Computed values

According to r²SCAN, monoclinic Y₆SiAs₂Se₃ [C2/m, #12] has an intraband plasma frequency of 4.09 eV, a square root of the mean-square Fermi velocity of 7.64 ×10⁵ m/s, a ρ·λ of 23.1 ×10⁻¹⁶ Ω m², a min. plasma freq. of 3.85 eV, an ωp,max of 4.23 eV and a product of bulk resistivity and mean free path (ρ0λ) along the optimal axis of 21.5 ×10⁻¹⁶ Ω m².